Calculated properties

Sr2ZnO2Cl2 [I4/mmm] by r2SCAN → magnetization M 0.00 Bohr magnetons per atom
CsInBr2 [Amm2] by r2SCAN → volumetric mass density 4.49 g/cc, energy relative to competing phases 50 meV atom⁻¹, atomization energy per atom 2.80 eV per atom
LiMnSe2 [I-42d] by r2SCAN → highest magnetic moment on any atom 3.84 μ_B, μ_0M_s 0.49 T, magnitude of the spin polarisation P at the Fermi energy 100 %, lowest energy among non-FM spin configurations, referenced to FM 80 meV per magnetic atom
Y2Hf4O11 [P1] by PBE → computed bandgap energy 4.07 eV
LaCuZn [Pnma] by PBE → magnetization M 0.00 Bohr magnetons per atom
Mn4Zn3Ga [P4/mmm] by r2SCAN → volume per atom 14.1 A^3/atom
CuCdF4 [I4/mcm] by PBE → volumetric mass density 5.41 g/cc, energy relative to competing phases -2 meV atom⁻¹, atomization energy per atom 3.33 eV per atom
ordered Mg0.5Zn0.5 [Pm-3m] by r2SCAN → magnetization M 0.00 Bohr magnetons per atom
YAlO3 [I4/mcm] by r2SCAN → volumetric mass density 5.42 g/cc, energy relative to competing phases 45 meV atom⁻¹, atomization energy per atom 6.84 eV per atom; vs lab value: YAlO3 (perovskite, Pnma): density 5.37 g/cm³ (single crystal)
Zr2Ti4Ag3 [I4/mmm] by r2SCAN → volumetric mass density 7.01 g/cc, energy relative to competing phases 21 meV atom⁻¹, atomization energy per atom 4.35 eV per atom, total density of states (TDOS) at EF 0.57 per eV per atom
GdPdAl2 [Cmcm] by r2SCAN → E_f -0.79 eV per atom
NaAlGe2As4 [I-4] by r2SCAN → E_f -0.17 eV per atom